Compound & Symmetry & Method & Result \\
\hline
LaCdPO & R-3m & SevenNet-0 (machine-learned potential) & elastic stiffness c44 31.01 GPa; Hill-averaged Poisson ratio 0.324; longitudinal acoustic velocity (polycrystalline average) 4.355 km/s; aggregate shear-wave velocity V_S 2.222 km/s; Θ_D (elastic) 270.4 K \\
Ta7Li6 & R-3m & PET-OMAD-S (machine-learned potential) & elastic stiffness c44 28.89 GPa; Hill-averaged Poisson ratio 0.364; longitudinal acoustic velocity (polycrystalline average) 3.534 km/s; aggregate shear-wave velocity V_S 1.633 km/s; Θ_D (elastic) 220.0 K \\
TiFe5 & F-43m & DFT (PBEsol) & elastic stiffness c44 114.0 GPa; maximum local spin moment 2.818 μB; Hill-averaged Poisson ratio 0.280; longitudinal acoustic velocity (polycrystalline average) 6.429 km/s; aggregate shear-wave velocity V_S 3.555 km/s; Θ_D (elastic) 517.9 K \\
Mg3Pd4Sn2 & P-3m1 & PET-MAD-S 1.6 (machine-learned potential) & elastic stiffness c44 29.65 GPa; Hill-averaged Poisson ratio 0.355; longitudinal acoustic velocity (polycrystalline average) 4.133 km/s; aggregate shear-wave velocity V_S 1.960 km/s; Θ_D (elastic) 255.3 K \\